DFT-LDA gives Si4CSnGe2 (space group Cm) an average volume per atom of 18.7 A^3/atom.